Computed values

1. zincblende Ge₀.₅Si₀.₅, Ge-site La (La_Ge), ordered model, q = -1, La relaxed off-site, interstitial–vacancy-like geometry: r2SCAN distance r(La–Si) to the 2 nearest Si atoms adjacent to La or to its site before relaxation 2.85 angstrom, 3rd shortest La–Si distance, counting neighbors of La and of its unrelaxed position 3.02 angstrom, 4th shortest La···Si contact distance among Si atoms adjacent to La or to its initial position 3.04 angstrom, minimum lanthanum–germanium separation within the combined coordination environment of La and its starting site 3.07 angstrom
2. 4H-SiC, C-site La (La_C), polytype 4H, h site of the C sublattice, charge q = -1, relaxed geometry with off-site La: r2SCAN 4th shortest La···Si contact distance among Si atoms adjacent to La or to its initial position 2.73 angstrom, La–Si stretching force constant for the 4th nearest Si among the neighbors of La and of its initial site 10.1 eV/Å², d(La–C) for the 3rd–4th closest C atoms among the neighbours of La and of its original site 2.75 angstrom, La–C bond-stretching force constant (3rd to 4th closest C atoms among the neighbours of La and of its original site) 1.1 eV/Å²